{"compound": "P63mc phase of ZnO incorporating 1.2×10²¹ As atoms per cm³ in place of 2.78% of its Zn atoms", "system": "periodic array of neutral dopants, at the undoped r2SCAN lattice, site symmetry m", "method": "DFT-r2SCAN", "remark": "not checked against measurements; another form is close in energy, and other methods may prefer it", "average As nearest-neighbor distance [Å]": 2.047, "shortest nearest-neighbour bond length at the arsenic atom [Å]": 1.834, "d_max(As–NN) [Å]": 2.670, "off-centre displacement of arsenic [Å]": 0.15, "average nearest-neighbor distance of the replaced atom in the undoped crystal [Å]": 1.973, "direction-averaged linear strain of the lattice at zero stress [%]": 0.310}
{"compound": "P-4m2 Si₃Ge with 3.8×10²⁰ As atoms/cm³ occupying 1.04% of the Si positions", "system": "chemically ordered alloy, neutral supercell dopants, site coordinated by 2 Si + 2 Ge, host r2SCAN lattice constants, mm2 site symmetry", "method": "DFT-r2SCAN", "remark": "not checked against measurements; another form is close in energy, and other methods may prefer it", "average As nearest-neighbor distance [Å]": 2.458, "shortest nearest-neighbour bond length at the arsenic atom [Å]": 2.427, "d_max(As–NN) [Å]": 2.488, "off-centre displacement of arsenic [Å]": 0.00, "average nearest-neighbor distance of the replaced atom in the undoped crystal [Å]": 2.379}